Computed values

According to DFT-r2SCAN, hexagonal ZrV₄S₈ (#194) has a B/G of 1.26, a compressional wave velocity of 5.94 km s⁻¹, a sound velocity vT (shear mode) of 3.69 km s⁻¹, an average sound speed v_avg of 4.07 km s⁻¹, a TD of 464 K and a glass limit of κ_lat of 1.1 W m⁻¹ K⁻¹.
According to r2SCAN+rVV10, hexagonal Y₆ZnSb₂ (#189) (remark: metallic, and in good metals electrons carry most of the heat) has a B/G of 1.66, a compressional wave velocity of 4.50 km s⁻¹, a sound velocity vT (shear mode) of 2.60 km s⁻¹, an average sound speed v_avg of 2.89 km s⁻¹, a TD of 284 K and a glass limit of κ_lat of 0.59 W m⁻¹ K⁻¹.
According to DFT-r2SCAN, tetragonal Y₄Pd₃Ga₁₆ (#123) (remark: metallic, and in good metals electrons carry most of the heat) has a B/G of 1.96, a compressional wave velocity of 4.63 km s⁻¹, a sound velocity vT (shear mode) of 2.55 km s⁻¹, an average sound speed v_avg of 2.85 km s⁻¹, a TD of 322 K and a glass limit of κ_lat of 0.78 W m⁻¹ K⁻¹.
According to DFT-r2SCAN, tetragonal Sr₂ScRh₄Sb₃ (#115) (remark: metallic, and in good metals electrons carry most of the heat) has a B/G of 2.82, a compressional wave velocity of 4.47 km s⁻¹, a sound velocity vT (shear mode) of 2.20 km s⁻¹, an average sound speed v_avg of 2.47 km s⁻¹, a TD of 263 K and a glass limit of κ_lat of 0.63 W m⁻¹ K⁻¹.
At the DFT-r2SCAN level, cubic Hf₂Ir (#227) (remark: metallic, and in good metals electrons carry most of the heat) shows a B/G of 3.16, a compressional wave velocity of 3.91 km s⁻¹, a sound velocity vT (shear mode) of 1.85 km s⁻¹, an average sound speed v_avg of 2.08 km s⁻¹, a TD of 229 K and a glass limit of κ_lat of 0.58 W m⁻¹ K⁻¹.
At the r2SCAN+rVV10 level, triclinic C₆H₁₆CoN₁₀O₈ (#2) shows a B/G of 1.89, a compressional wave velocity of 4.81 km s⁻¹, a sound velocity vT (shear mode) of 2.68 km s⁻¹, an average sound speed v_avg of 2.98 km s⁻¹, a TD of 439 K and a glass limit of κ_lat of 1.4 W m⁻¹ K⁻¹.
At the DFT-r2SCAN level, monoclinic Mn(O₂)₂ (#10) (remark: metallic, and in good metals electrons carry most of the heat) shows a B/G of 1.51, a compressional wave velocity of 5.92 km s⁻¹, a sound velocity vT (shear mode) of 3.51 km s⁻¹, an average sound speed v_avg of 3.88 km s⁻¹, a TD of 530 K and a glass limit of κ_lat of 1.5 W m⁻¹ K⁻¹.
At the DFT-r2SCAN level, tetragonal GaTiTaO₆ (#102) shows a B/G of 2.04, a compressional wave velocity of 7.57 km s⁻¹, a sound velocity vT (shear mode) of 4.12 km s⁻¹, an average sound speed v_avg of 4.59 km s⁻¹, a TD of 621 K and a glass limit of κ_lat of 1.8 W m⁻¹ K⁻¹.